At the PET-OMat-S+D3(BJ) (machine-learned potential) level, Al1 As2 In2 P1 (space group I-4m2) (at the lattice parameters of In2GaPAs2) shows a bulk modulus of 61 GPa.